Calculations on the (10-17) surface of PbInTe2 (R-3m) with r2SCAN+rVV10 yield a work function of 4.36 eV.
With DFT (PBEsol), we obtain for the (3 3 1) face of L21 AlNi2V (nonmagnetic calculation) a work function of 4.66 eV.
Calculations on the (0001) face of Hg2Sr (P6/mmm) with r2SCAN+rVV10 yield a work function of 3.61 eV.
With DFT (r2SCAN), we obtain for the (2 1 0) face of Hf2Si2Ta (P4/mbm) a work function of 4.08 eV.
With DFT (r2SCAN), we obtain for the (1 1 6) face of Al4Ge2PdTb2 (I4/mmm) a work function of 4.00 eV.
Calculations on the (11-20) face of GaNbTi (P6_3/mmc) with DFT (r2SCAN) yield a work function of 4.49 eV.
Calculations on the (0 1 0) face of LiNb2O4 (Pnnm) with DFT (r2SCAN) yield a work function of 3.39 eV.
Calculations on the (130) surface of CrB-type VB (Cmcm) with r2SCAN+rVV10 yield a work function of 4.77 eV.
With DFT (r2SCAN), we obtain for the (112) surface of W2Mo3 (I4/mmm) a work function of 4.19 eV.
Calculations on the (0 1 0) face of NbW4 (C2/m) with DFT (r2SCAN) yield a work function of 4.70 eV.
With DFT (r2SCAN), we obtain for the (0 1 0) face of barium superoxide (C2/c) a work function of 4.61 eV.
Calculations on the (1 1 2) face of Al2MgPt (Cmcm) with DFT (r2SCAN) yield a work function of 4.20 eV.
Calculations on the (21-31) face of B2Ru3Th (P6/mmm) with DFT (r2SCAN) yield a work function of 3.79 eV.
With DFT (r2SCAN), we obtain for the (0 0 1) face of CuPdY (Cmcm) a work function of 3.82 eV.
With DFT (r2SCAN), we obtain for the (1 1 1) face of IrSiTi (Pnma) a work function of 4.39 eV.
With DFT (r2SCAN), we obtain for the (0 0 1) face of CsMn2P2 (I4/mmm) a work function of 1.19 eV.
Calculations on the (2 2 1) face of Ga2IrLi (Fm-3m) with DFT (r2SCAN) yield a work function of 3.94 eV.
With DFT (r2SCAN), we obtain for the (1 0 2) face of LuNi2Si2 (I4/mmm) (nonmagnetic calculation) a work function of 4.10 eV.
With DFT (r2SCAN), we obtain for the (30-31) surface of ThCo3Si2 (P6/mmm) a work function of 3.81 eV.
Calculations on the (11-21) surface of BaAg3Zn2 (P6/mmm) with r2SCAN+rVV10 yield a work function of 3.27 eV.
Calculations on the (11-20) face of NbTa6 (R-3) with DFT (r2SCAN) yield a work function of 4.09 eV.
With optB86b-vdW, we obtain for the (0001) face of Hf2PSe2 (R-3m) a work function of 5.29 eV.
Calculations on the (0001) face of B4CaNb (P6/mmm) with DFT (PBEsol) yield a work function of 3.09 eV.
Calculations on the (3 3 1) face of OsSc2Zn (Fm-3m) with r2SCAN+rVV10 yield a work function of 3.67 eV.
With DFT (r2SCAN), we obtain for the (2 1 1) face of Hf2OsRu (Fm-3m) a work function of 3.58 eV.
With DFT (r2SCAN), we obtain for the (0 0 1) face of Fe3Ir8 (C2/m) a work function of 4.21 eV.
With DFT (r2SCAN), we obtain for the (10-12) face of C3Hf2Zr (P-3m1) a work function of 4.10 eV.
Calculations on the (041) surface of Pd5Al2Si (Pbam) with DFT (LDA) yield a work function of 5.15 eV.
Calculations on the (1 1 1) face of LaPt3 (Pm-3m) with DFT (r2SCAN) yield a work function of 3.73 eV.
With DFT (LDA), we obtain for the (1 1 1) face of L12 Pd3Sn a work function of 5.03 eV.
Calculations on the (1 1 0) face of B2 NiZn with DFT (r2SCAN) yield a work function of 4.83 eV.
With DFT (r2SCAN), we obtain for the (0 1 2) face of CeMoN2 (Pnma) a work function of 3.02 eV.